{"formula": "gas-phase dissociative ionization e⁻ + InMe(OMe)2 → InMe(OMe)⁺ + OCH3 + 2 e⁻", "xc": "ωB97M-V//ωB97X-D3(BJ)", "remark": "not checked against measurements", "thermochemical threshold energy at 0 K [eV]": 9.63}
{"formula": "gas-phase ion-pair formation e⁻ + SnH3Et → SnH3⁻ + C2H5⁺ + e⁻", "xc": "r2SCAN-D4//ωB97X-D3(BJ)", "remark": "not checked against measurements", "thermochemical threshold energy at 0 K [eV]": 8.88}